Calculated properties

crystal, space group, functional, remark, energy of mixing from Ca3BN3 and Zn3BN3 in the P4/mmm structure [meV/atom]
Ca3Zn3B2N6, No. 107, DFT (PBEsol), doubtful: it includes the strain energy of another functional's geometry, 41.70